{"formula": "TiGe2O6", "sg": "P-31m, trigonal", "case": "on the lattice of ZrGe2O6", "xc": "r²SCAN", "nearest-neighbor distance averaged over all atoms [Å]": 1.940, "⟨d⟩ from the Ti site to its 6 NNs [Å]": 2.063}
{"formula": "Zn5Si", "sg": "P-62m, hexagonal", "case": "on the lattice of Cu5Si", "xc": "GGA-PBEsol", "nearest-neighbor distance averaged over all atoms [Å]": 2.523, "⟨d⟩ from the Zn site to its 12 NNs [Å]": 2.527}
{"formula": "Ga3BN2P2", "sg": "P3m1", "case": "on the lattice of Al3BN2P2", "xc": "r²SCAN", "nearest-neighbor distance averaged over all atoms [Å]": 1.902, "mean distance between the Ga site and its first-shell neighbors [Å]": 1.988}
{"formula": "GaCu2BTe4", "sg": "I-4, tetragonal", "case": "+1% uniaxial strain along [100], other dimensions held", "xc": "r²SCAN", "nearest-neighbor distance averaged over all atoms [Å]": 2.422, "shortest Ga–X distance (X in the first shell) [Å]": 2.638, "largest Ga–ligand distance in the first coordination shell [Å]": 2.639}
{"formula": "PbPtPO6", "sg": "P312, trigonal", "case": "on the lattice of PtPbAsO6", "xc": "r²SCAN", "nearest-neighbor distance averaged over all atoms [Å]": 1.849, "⟨d⟩ from the P site to its 6 NNs [Å]": 1.735}
{"formula": "AlInSc2N4", "sg": "R-3m, rhombohedral", "case": "+2% uniaxial strain along [0001], other dimensions held", "xc": "GGA-PBEsol", "nearest-neighbor distance averaged over all atoms [Å]": 2.201, "shortest Al–X distance (X in the first shell) [Å]": 2.146, "largest Al–ligand distance in the first coordination shell [Å]": 2.146}
{"formula": "TiWSi3C5", "sg": "P3m1, trigonal", "case": "-2.4% uniaxial strain along [11-20], other dimensions held", "xc": "r²SCAN", "remark": "doubtful: the cells may differ in a second way, such as a distortion that only some of them made, so their differences needn't come from the stated change", "nearest-neighbor distance averaged over all atoms [Å]": 1.899, "shortest Ti–X distance (X in the first shell) [Å]": 1.959, "largest Ti–ligand distance in the first coordination shell [Å]": 2.113}
{"formula": "BiNaK2", "sg": "F-43m, cubic", "case": "on the lattice of K2NaSb", "xc": "HSE", "nearest-neighbor distance averaged over all atoms [Å]": 3.519, "⟨d⟩ from the Bi site to its 8 NNs [Å]": 3.519}